Computed values

r2SCAN+U with 4 eV on V run on GaVO4 [I-4], (100) surface, on: cation, u: V 4 finished: adsorption energy of NH3 at a cation site = -1.84 eV